monoclinic HfO2 (P21/c), S on O's site next to interstitial F, charge 0, spin 1/2, on the O site with 3 Hf at a mean 2.08 Å, about C1 symmetry, nucleus: Hf with 6 O at 2.12 to 2.31 Å, 1 F at 2.24 Å and 1 S at 2.45 Å, 2.45 Å from the atom with the most spin by DFT-HSE06 (remark: this charge is never the stable one; the isotropic part lacks core polarization) → isotropic component of the ¹⁷⁷Hf hyperfine tensor 16.3 MHz, dipolar ¹⁷⁷Hf hyperfine coupling constant T (A∥ = a_iso + 2T) 2.33 MHz
amorphous Ta2O5 with 4.7 OH per nm², C atom (in C9H24N3Zr; bonded to 3 H and N; one of 3 alike) of the adsorbed product of the step O-H* + Zr(NEtMe)4 → O-Zr(NEtMe)3* + HNEtMe, coverage 0.79 per nm² by HSE06 ΔSCF on r2SCAN+rVV10 geometries (remark: its lab check passed, but had no case like this; one small patch, and a learned potential made the glass; the surface is metastable, as it has a lower form; the product may have lower forms) → C 1s core-level binding energy (CLBE, from the surface's pre-adsorption vacuum level, aligned to one measured peak) 290.24 eV
zinc-blende GaSb, Pd-on-Ga substitution by DD-RSH-CAM (remark: an unsure finite-size correction; may be too deep) → E_ZPL (hole capture, initial charge -2) 0.66 eV, reorganization energy for hole capture by the q = -2 defect 0.09 eV, mean phonon energy of the q → q + 1 hole-capture transition with q = -2 19 meV, lower bound to the Huang-Rhys S factor for hole capture at a centre in charge state -2 4.5, classical hole capture barrier from the configuration coordinate diagram (initial charge -2) 0.93 eV, PL peak position for radiative hole capture by the -2 charge state 0.57 eV
theta-Al₂O₃, complex of a F-on-O substitution and a Mg-on-Al substitution, charge +1, spin 1/2, on the O site with 3 Al at a mean 1.83 Å and the Al site with 6 O at a mean 1.93 Å, about C1 symmetry, nucleus: O with 2 Al at 1.73 Å and 1 Mg at 1.93 Å, 2.82 Å from the atom with the most spin by DFT-HSE06 (remark: HSE06, which gave the structure, may spread the hole too far) → p-projected spin magnetization within the atom's PAW sphere 0.025 electrons
the gas-phase oxidative addition Rh(hfac)(CO)2 + HI → RhH(hfac)I(CO)2, hfac: hexafluoroacetylacetonate by r2SCAN-D4//ωB97X-D3(BJ) (remark: the same calculation in ωB97M-V missed its lab check on activation energies) → H(TS) − H(separated reactants) at 298 K on the singlet (S = 0) surface 16.7 kJ mol⁻¹
WC (P6̄m2), vacancy-mediated migration of La, substituting for W, as a complex with a vacant W site by DFT-r2SCAN → Bader charge of La in the lowest-energy configuration 1.34 e, m_La, lowest-energy state 0 μB, relaxation volume Ω_rel of the lowest-energy state 9.0 Å³, shortest La-C distance in the lowest-energy state 2.30 Å
HfZrO₄ (Pc), Rh-on-Hf substitution, polar orthorhombic phase, Hf and Zr in alternate (001) planes, charge +1, spin 1, about C1 symmetry, nucleus: O with 1 Rh at 1.96 Å and 2 Zr at 2.06 to 2.21 Å, 1.96 Å from the atom with the most spin by DFT-HSE06 → ¹⁷O principal hyperfine coupling constant (smallest in magnitude) -0.32 MHz, ¹⁷O principal hyperfine coupling constant (middle by magnitude) -2.37 MHz, largest-magnitude principal value of the ¹⁷O hyperfine tensor -15.9 MHz, core spin-polarisation contribution to A_iso(¹⁷O) 2.59 MHz
SiN(CH₃)₂* + H* → HN(CH₃)₂* + Si* on an Co/Si-terminated CoSi₂(110) slab by RPBE//rev-vdW-DF2 (remark: not checked against measurements) → reaction energy with each species adsorbed separately 0.38 eV
ZrC (Fm3̄m), vacancy-mediated migration of Mo, Zr-site species + V_Zr pair, chemical-potential range cut off by elemental precipitation or spontaneous vacancies, stability against other compounds not imposed by optB86b-vdW on r2SCAN geometries (remark: the same calculation in r2SCAN missed its lab check; a lower path may be missing; diffusion in real samples may be far faster) → diffusion activation energy at the equilibrium vacancy concentration under Zr-rich conditions 12.49 eV, diffusion activation energy at the equilibrium vacancy concentration under C-rich conditions 11.30 eV
O interstitial near the amorphous HfO₂/amorphous InGa₃Zn₂O₈ interface, distance to interface 2 = 3.4 Å, in a-HfO₂, local coordination 2 Hf + 1 O at q = +2, 3 Hf at q = -2 by DFT-r2SCAN (remark: one site in one model; shallow levels aren't counted; includes a wider rearrangement of the stack; the defect moves or rebonds away from this site; its depth differs with its charge) → stable charge state at the VBM of amorphous InGa₃Zn₂O₈ 1 e, thermodynamically stable charge state for EF at the a-InGa₃Zn₂O₈ CBM -2 e
zircon-type HfSiO₄, Cu-on-Hf substitution, charge -2, spin 1/2, about C2v symmetry, nucleus: Si with 4 O at 1.61 to 1.64 Å, 3.58 Å from the atom with the most spin, mean of 2 alike by PBEsol on HSE06 geometries → N↑ − N↓ in the atom's Voronoi cell 0.003 electrons
capacitor at V = 0 (film: wurtzite Zn₀.₆₇Mg₀.₃₃O (0001), both electrodes: TaC (111) with Ta termination), 8 cation layers thick, ordered alloy with zigzag minority-cation chains, rock-salt TaC strained to match the film, single domain by LDA on r2SCAN+rVV10 geometries (remark: the same calculation in r2SCAN+rVV10 missed its lab check; an interface reacted; a band edge is near the Fermi level in r2SCAN+rVV10, so carriers may spill into the film; includes any change in the interface's bonding) → Φn(P away from electrode) − Φn(P toward electrode) 0.22 eV
Hf (P6₃/mmc), diffusion of interstitial F, fast-diffusion direction, little anisotropy, HF/H₂ atmosphere at 1 bar per gas, dilute-limit model excluding compound formation by r2SCAN+rVV10 + harmonic transition-state theory on rescaled r2SCAN geometries and vibrations (remark: not checked against measurements; beyond the dilute limit, so only a formal value) → log₁₀ of the permeability Φ (atoms m⁻¹ s⁻¹) at 100 °C 14.1, log₁₀ of the permeability Φ (atoms m⁻¹ s⁻¹) at 400 °C 15.8, log₁₀ of the permeability Φ (atoms m⁻¹ s⁻¹) at 800 °C 16.6
the gas-phase protolysis SiBr3F + HF → SiBr2F2 + HBr by PBE0-D3(BJ)//ωB97X-D3(BJ) (remark: the same calculation in ωB97M-V missed its lab check on activation energies) → H(TS) − H(separated reactants) at 298 K on the singlet (S = 0) surface 102.3 kJ mol⁻¹
Pt(CH₂)(CH₃)(CO)₂···OH complex in the exit channel of the gas-phase abstraction reaction between Pt(CH₃)₂(CO)₂ and atomic oxygen, S = 1 by ωB97X-D3(BJ) → entropy relative to the separated reactants at 298 K and 1 bar -100.3 J/(mol K), length of the additional Pt-O bond between the two reactants 2.25 Å, MBO(Pt–O) for the additional bond between reactants 1 and 2 0.61, q_Hirshfeld (first reactant fragment) 0.38 e, net unpaired spin population on the atoms from the first reactant 1.50
diamond cubic Si (Fd3̄m), complex of substitutional Au and a Li interstitial defect, charge +1, spin 3/2, about C3v symmetry, nucleus: Si with 4 Si at 2.34 to 2.40 Å and 1 Li at 2.45 Å, 4.02 Å from the atom with the most spin, mean of 3 alike by r2SCAN on HSE06 geometries (remark: the ground state is unsure; the isotropic part lacks core polarization) → A_iso(²⁹Si) -3.43 MHz, ²⁹Si anisotropic hyperfine parameter b (with A∥ = a + 2b) -1.65 MHz